r2SCAN with HSE06 band edges predicts that Zn on Mg's site in MgSeO3 [Pnma] (in the growth that favours it most) (remark: further charges may be stable) has a formation energy E_f of the defect with charge 0 for a Fermi level at the top of the valence band of 0.30 eV.
r2SCAN with HSE06 band edges gives S vacancy in Cd4OS3 [Pmn21] (site 2a at 0 0.15 0.61, in the growth that favours it most) (remark: further charges may be stable) a formation energy E_f of the defect with charge +2 for a Fermi level at the top of the valence band of -1.77 eV and a formation energy E_f of the defect with charge 0 for a Fermi level at the top of the valence band of 1.13 eV.